DFT results

We ran r2SCAN meta-GGA on Mn segregated at the Σ9 (221)[1-10] symmetric tilt grain boundary in fcc Rh (one solute per 0.87 nm² of boundary area) (remark: not checked against measurements; the host has moments that may be an artifact) and found that its free-surface segregation energy from a substitutional site in bulk Rh (negative if bound) (solute at its most stable site on either fracture surface) is -0.44 eV.